Computed values

Task: estimate the r2SCAN+rVV10 result for the reaction O-WCl4* + NH3 → O-WCl3(NH2)* + HCl (co-reactant's ligand exchange; following O-H* + WCl5 → O-WCl4* + HCl; the grafted W is bonded to one O and one OH of the surface) on alpha-cristobalite SiO2 (101) surface, single silanol coverage 4.9 /nm² (1.63 nm² surface cell) (remark: the saddle may be that of another motion).
Answer: TS distance between the H and Cl atoms that become bonded 1.31 Å, TS distance between the W and N atoms that become bonded 1.94 Å, TS bond length of the N–H bond that is cleaved 1.97 Å, TS bond length of the W–Cl bond that is cleaved 4.46 Å and lower bound on the size of the imaginary frequency along the reaction coordinate at the TS 145 1/cm

Q: What does HSE06 on r2SCAN geometries give for an O atom (bonded to 2 In and 1 Ga; 1.96 Å from the defect) at interstitial H (charge -1; as a hydroxyl; nearest metals Ga at 2.5 Å, Ga at 2.6 Å, In at 2.8 Å, In at 3.0 Å and In at 3.1 Å) in amorphous In-Ga oxide (In:Ga = 1:2) (remark: such values missed their lab check; a learned potential made the glass; metals trap two of the electrons, and in HSE06 such forms are almost never as stable as charge +1; includes a lasting rearrangement of the glass)?
A: The ¹⁷O QCC (C_Q) is 5.64 MHz.

Q: What does r2SCAN+rVV10 give for a substrate-free (0001) slab of 4 cation planes cut from hexagonal La2O3 (space group P-3m1) (NH for O, 3 per face per 53 Å² cell, 2×2 periodicity, orientation indexed to a = 3.9 Å, b = 3.9 Å, c = 6.1 Å) (remark: not checked against measurements; sensitive to the arrangement of H)?
A: The size of the vacuum-level shift from one face to the other is 0.00 eV and the ionization energy shift with respect to the bare film (referenced to the bulk band edge, average of both faces) is -0.20 eV.

Q: What does LAK ΔSCF on r2SCAN geometries give for an In atom (neighbours O at 2.10, 2.12, 2.17 and 2.32 Å; H at 1.77 Å; nearest metal In at 2.98 Å; 1.77 Å from the defect) at an O vacancy with one H 2.8 Å away (charge -1; as H on metal; the missing O was bonded to 3 In; the metals nearest to the vacant site are In at 1.4 Å, Zn at 2.0 Å, Zn at 2.4 Å, In at 2.5 Å and Zn at 3.2 Å) in amorphous indium zinc oxide with an atomic In:Zn ratio of 2:1 (remark: not checked against measurements; a learned potential made the glass; the structure isn't a minimum in HSE06; it may ionize in a larger cell; metals trap two of the electrons, and in HSE06 such forms are almost never as stable as charge +1; without the cell's charged background, about 0.2 eV higher per unit of positive charge)?
A: The In 3d BE shift vs. mean In BE of the defect-free film is 0.07 eV.

Q: What does LAK on r2SCAN geometries give for GaAlAs2 (P-4m2) with a substitutional Cd concentration of 6.8×10²⁰/cm³ (6.25% of Ga lattice sites) (ordered alloy, neutral dopants in a periodic supercell, undoped r2SCAN lattice parameters, without SOC) (remark: not checked against measurements)?
A: The ΔEV on doping (host-core aligned) is 0.122 eV, the remaining spectral weight at the top of the valence band is 90 %, the Cd contribution to the valence band maximum is 4.0 %, the shift of the conduction band minimum on doping, referenced to the host atomic cores is 0.058 eV, the spectral weight PKm(k) of the conduction band edge state is 84 % and the Cd character of the CBM is 0.3 %.

Q: What does rev-vdW-DF2//r2SCAN+rVV10 give for the removal of one surface atom as AlCl3(g) on restructured amorphous Al2O3 bearing OH groups, of which 3.6 per nm² have been replaced with chlorine (1.11 nm² surface cell) (remark: not checked against measurements; a rebuilt layer, which a real surface needn't reach; an upper bound; one patch of a glass that a learned potential made)?
A: The ΔE_removal at the most favorable site found, with any ligands drawn from the surface is 5.68 eV.

Task: estimate the DD-PBE0 on HSE06 geometries result for an Y–Mg defect pair (Y_Hf–Mg_Hf) in monoclinic hafnium(IV) oxide (charge 0, spin 1/2, about C1 symmetry, nucleus: Y with 7 O at 2.16 to 2.39 Å, part of the defect, 3.23 Å from the atom with the most spin).
Answer: local spin population from Voronoi analysis 0.003 electrons

Task: estimate the rev-vdW-DF2 result for Al(C2H5)(acac)/Al-terminated Ni2Al3(10-11) (acac: acetylacetonate).
Answer: adsorbate net charge from Bader charge analysis -1.52 e, adsorption-induced work function change at a coverage of one adsorbate per 1.93 nm² -0.16 eV and highest adsorbate normal-mode frequency (harmonic approximation) 3058 1/cm

Q: What does TASK give for a Ge dangling bond (backed by three Ge) with B in place of the Ge near the interface of Al2O3 on Ge(001) (0.5 Å into the Ge from interface 2, the lower (001) face of Ge against Al2O3) (remark: one site in one model; shallow levels aren't counted)?
A: The charge state of lowest formation energy with EF at the germanium valence band edge is 0.00 e and the stable charge state at the Ge CBM is -1 e.

Task: estimate the rev-vdW-DF2 result for H2 adsorbed on a Ru(10-15) slab already carrying 1.8 chd per nm² (1.69 nm² cell, chd: 1,3-cyclohexadiene) (remark: this method missed its lab check on clean surfaces; an adsorbed state may be short-lived; it may split as it lands; the clean surface's cell may differ in width).
Answer: change in adsorbate binding energy from the clean surface (positive = weakened, negative = strengthened) 0.06 eV

Task: estimate the HSE06 (relaxed in HSE06) result for V_O in a-In-Mg-O (In:Mg = 5:1) (remark: a learned potential made the glass; not checked against measurements; the RPA puts such levels lower in energy; leaves out sites that trap nothing; some of its traps are shallow in r2SCAN, and may ionise in a larger cell).
Answer: standard deviation of the ε(+2/0) transition level across defect sites 0.38 eV, standard deviation of the (+2/0) charge transition level over sites, after any downhill hop in each charge state 0.31 eV and σ of ε(+2/0) over sites, both charges on the same site 0.29 eV

Q: What does r2SCAN molecular dynamics give for one impact of a neutral 25 eV C atom on clean Si(100)-p(2×2) with buckled dimers (target at 0 K, bombarded at normal incidence, line of incidence 1.79 Å from Si in the surface plane and 0.84 Å from Si 1.4 Å beneath it, depth zero at the highest host atom, negative on the vacuum side) (remark: one trajectory, not a mean)?
A: The kinetic energy (KE) of the bombarding particle after 18.4 fs is 15.45 eV, the kinetic energy (KE) of the bombarding particle after 19 fs is 13.99 eV, the kinetic energy (KE) of the bombarding particle after 39.3 fs is 8.52 eV, the kinetic energy (KE) of the bombarding particle after 71.4 fs is 1.75 eV, the kinetic energy (KE) of the bombarding particle after 163.8 fs is 0.70 eV and the kinetic energy (KE) of the bombarding particle after 286.3 fs is 0.21 eV.

Task: estimate the r2SCAN+rVV10 result for monoclinic (P21/c) ZrO2 with Ce on 12.5% of the cation sites, with the dopants filling adjacent cation planes in turn, normal to the polar phase's a axis (stress-free, Zr28Ce4O64 cell).
Answer: average transverse effective charge Z*T of Ce 5.53 e, average transverse effective charge Z*T of Zr 5.36 e and average transverse effective charge Z*T of O -2.69 e

Task: estimate the r2SCAN on PBEsol geometries result for random substitution of tungsten by germanium in wolfram in Im-3m, no. 229 (12.0 defects per 100 lattice sites).
Answer: electronic density of states at the Fermi energy, N(EF) 0.42 states/(eV atom)

Task: estimate the r2SCAN+rVV10//rev-vdW-DF2 result for N₂H₄* → 2 NH₂* on Cp-precovered Ir(211) (1.6 Cp/nm²) (supercell area of 1.82 nm²) (remark: the same calculation in rev-vdW-DF2 missed its lab check on clean surfaces' barriers).
Answer: reaction barrier measured from the adsorbed reactant 0.26 eV and Ea of the reverse step, with the products adsorbed apart as the reference 2.89 eV

Task: estimate the r2SCAN+rVV10 result for a polar orthorhombic Hf0.5Zr0.5O2(111) thin film (space group Pca2_1) with platinum (111) top and bottom electrodes shorted together (6 cation planes thick, ordered alloy, fcc Pt strained to fit the film, abrupt single-domain model, polarization counted from cubic fluorite, with 1/2 O removed for each outermost cation at its top interface) (remark: not checked against measurements; an electrode reconstructed).
Answer: shift in the average of the top and bottom electron barriers on switching the polarization from down to up 0.06 eV, energy difference between the two polarisation directions (upward minus downward) 0.01 J m-2 and bias VTE on the top electrode for degenerate ±P states (linear approximation) -0.01 V

Q: What does r2SCAN with semicore states give for an In atom (bonded to 5 O at 2.08 to 2.23 Å) in amorphous In-Ga-Zn oxide (In:Ga:Zn = 1:1:2) (defect-free, quenched sample 8) (remark: such values missed their lab check, which had only other elements; a learned potential made the glass)?
A: The ¹¹⁵In quadrupolar coupling constant C_Q is -247 MHz.

Task: estimate the LC-ωPBE-D3(BJ)/SMD//B3LYP-D4 with no outer waters result for the aqueous equilibrium [Ce(C6H4O2)2(H2O)4]⁻ + C6H4O2²⁻ ⇌ [Ce(C6H4O2)2(C6H5O2)(OH)]³⁻ + 3 H2O (ligand, in any protonation state: catecholate) (remark: the same calculation in ωB97M-V/SMD missed its lab check; the method's mean absolute error on like measurements is 10.4 log units).
Answer: lg K for complex formation at 25 °C 15.0

Task: estimate the r2SCAN on HSE06 geometries result for an interstitial Pt atom (Pt_i) in wurtzite gallium mononitride in P63mc, no. 186 (charge +1, spin 1/2, about C1 symmetry, nucleus: Ga with 4 N at 1.89 to 2.10 Å and 1 Pt at 2.45 Å, 2.45 Å from the atom with the most spin) (remark: the isotropic part lacks core polarization; in a test radical the isotropic part was over 25% off the all-electron value).
Answer: ⁶⁹Ga isotropic hyperfine coupling -94.2 MHz and b(⁶⁹Ga) (axial hf term, A∥ = a + 2b) 2.92 MHz

Task: estimate the rev-vdW-DF2 result for the reaction Ta((CH3)3CN)(HN(CH3)2)(N(CH3)2)2(NH2)* → Ta((CH3)3CN)(N(CH3)2)2(NH2)* + HN(CH3)2* on N-terminated ε-TaN(10-11) (remark: the barrier may be too low, as DFT didn't follow the whole path).
Answer: tantalum-nitrogen distance in the activated complex (bond being broken) 2.90 Å, transition-state imaginary-mode wavenumber with immobile slab atoms, sign dropped 28 1/cm, q_ads(TS), net Bader charge -0.49 e and ΔZPE‡ (forward) -0.02 eV

Task: estimate the DD-PBE0 on HSE06 geometries result for Ti on Ga's site in zinc-blende GaP in F-43m (charge 0, spin 1/2, about D2 symmetry, nucleus: Ga with 4 P at 2.35 to 2.36 Å, 3.89 Å from the atom with the most spin, mean of 4 alike).
Answer: local spin population from Voronoi analysis 0.010 electrons

Q: What does r2SCAN+rVV10 give for the band of the bend of NH bonded to two Si (mixed with the torsion of NH2 bonded to Si; the lower in wavenumber of 2 such; one mode per cell) at the reacting site before the step N-H* + N-HfCl3* → (N)2HfCl2* + HCl (earlier: HfCl4 binds at N-H and loses Cl as HCl) on β-Si3N4(0001) with 6.0 NH2 and 6.0 NH per nm² (1.5 nm² cell) (remark: not checked against measurements)?
A: The infrared intensity per cell for polarization perpendicular to the surface is 0.4 km/mol.

Task: estimate the r2SCAN-D4//ωB97X-D3(BJ) result for the gas-phase protolysis Sc(NH2)Cl2 + NH3 → Sc(NH2)2Cl + HCl (remark: the same calculation in ωB97M-V missed its lab check on transition metals' reaction enthalpies).
Answer: 298 K reaction enthalpy 110.3 kJ/mol

Task: estimate the r2SCAN result for Ca on Al's site next to Ti on Al's site in wurtzite AlN in P63mc (in its lowest form at each charge) (remark: not checked against measurements).
Answer: minimum principal component of the elastic dipole tensor, charge state +1, Fermi level at the valence band maximum (positive for expansion) 17.4 eV, second-largest principal value of the elastic dipole tensor Pij at q = +1 with the Fermi level at the valence band edge (positive sign for expansion) 19.4 eV and largest eigenvalue of the defect force-dipole tensor at charge +1, with the Fermi level at the valence band edge (positive when the defect expands the lattice) 21.2 eV

Task: estimate the r2SCAN ΔSCF on r2SCAN+rVV10 geometries result for a C atom (bonded to 3 H and Si; one of 3 alike) of intact adsorbed SiHMe3 on hydroxylated monoclinic ZrO2(-111) surface (4.5 bridging OH/nm²) (adsorbed at a surface density of 0.75 × 10¹⁴ per cm²) (remark: its lab check passed, but had no case like this).
Answer: C 1s BE (vs. E_vac of the adsorbate-free surface, one-point calibration to experiment) 289.35 eV

Task: estimate the rev-vdW-DF2 result for the band of the umbrella of SiH3 bonded to O (mixed with the antisymmetric deformation of SiH3 bonded to O; one mode per cell) at the reacting site before the step O-SiH3* + H2O → O-SiH2(OH)* + H2 (earlier: SiH3(NiPr2) binds at O-H and loses NiPr2 as HNiPr2) on amorphous InGaZnO4 with 6.9 OH per nm² (1.2 nm² cell) (remark: such values missed their lab check in r2SCAN+rVV10; one small patch, and a learned potential made the glass).
Answer: ν̃_harm 946 1/cm

Q: What does transition-state theory on rev-vdW-DF2//r2SCAN+rVV10 give for the reaction C2H5* + H* → C2H6(g) (recombinative desorption) at two top atoms that face each other across a trough (In-C2H5 and Sb-H) on otherwise clean (110)-oriented InSb surface (1.80 nm² surface cell) (remark: r2SCAN+rVV10 missed its lab check on barriers)?
A: The log10(k/s⁻¹) at 300 °C is 6.1, the log10(k/s⁻¹) at 400 °C is 7.0 and the log10(k/s⁻¹) at 500 °C is 7.7.

Task: estimate the LDA on r2SCAN+rVV10 geometries result for a free-standing GeO2(110) thin film (rutile, P42/mnm, 6 cation layers) ((2×1) surface supercell, unpassivated, 2 Sc_Ge + 1 V_O per 36 Å², dopants in the central layers) (remark: not checked against measurements).
Answer: solution energy (taking up bixbyite Sc2O3 and giving off rutile GeO2) 1.572 eV per Sc and vacuum-level step change abs(ΔE_vac(doped) − ΔE_vac(undoped)) 0.66 eV

Task: estimate the LAK on r2SCAN geometries result for a Zn atom (neighbours O at 1.97, 2.07 and 2.08 Å; nearest metal Ga at 2.85 Å; 3.69 Å from the defect) with the most spin in its sphere at an O vacancy holding one H (charge 0; as H on metal; the missing O was bonded to 1 Ga and 3 Zn; nearest metals Ga at 1.7 Å, Zn at 2.0 Å, Zn at 2.8 Å, Zn at 3.1 Å and Ga at 3.5 Å) in amorphous gallium zinc oxide with an atomic Ga:Zn ratio of 1:2 (remark: not checked against measurements; a learned potential made the glass; the structure isn't a minimum in HSE06; it may ionize in a larger cell; the isotropic part lacks core polarization; this form is never the stable one in HSE06).
Answer: ⁶⁷Zn Fermi contact coupling constant 720 MHz, smallest-magnitude principal value of the ⁶⁷Zn hyperfine tensor 710 MHz, intermediate-magnitude ⁶⁷Zn A-tensor principal component 710 MHz and largest-magnitude principal component of the zinc-67 hyperfine interaction 739 MHz

Q: What does transition-state theory on rev-vdW-DF2//r2SCAN+rVV10 give for the reaction SiH3CH3(g) → SiH2CH3* + H* (dissociative adsorption) at the two atoms of one dimer (bare Ge and bare Ge) on clean 2-layer Ge/Si(001)-2×1 (2.36 nm² surface cell) (remark: r2SCAN+rVV10 missed its lab check on barriers; a lower path may exist)?
A: The log10 of the number of barrier crossings per second per free site from the gas at 1 Torr, 400 °C is -1.0, the log10 of the number of barrier crossings per second per free site from the gas at 1 Torr, 600 °C is -0.2, the log10 of the number of barrier crossings per second per free site from the gas at 1 Torr, 800 °C is 0.3, the log10 of the number of barrier crossings per second per free site from the gas at 1 Torr, 1000 °C is 0.7, the base-10 logarithm of the rate constant (s⁻¹) at 400 °C, with the adsorbed state as the initial state is 6.8 and the base-10 logarithm of the rate constant (s⁻¹) at 600 °C, with the adsorbed state as the initial state is 8.0.

Q: What does HSE06 on r2SCAN+rVV10 geometries give for rock salt-type AlN:Li,Ta (16.7% Li, 16.7% Ta, relative to all cations) (fully relaxed, single Al32Li8Ta8N48 SQS) (remark: not checked against measurements)?
A: The valence band offset relative to the wurtzite phase (anion-aligned) is -0.38 eV and the CBM offset from the wurtzite phase with alignment at the anions is -0.18 eV.

Q: What does r2SCAN+rVV10//rev-vdW-DF2 give for cleavage of CH4* into CH3* and H* on RhAl(110) with Al/Rh termination and 7.9 preadsorbed CH3 per nm² (surface cell area 1.01 nm²) (remark: not checked against measurements)?
A: The ΔEr (each adsorbed species calculated separately) is 0.97 eV.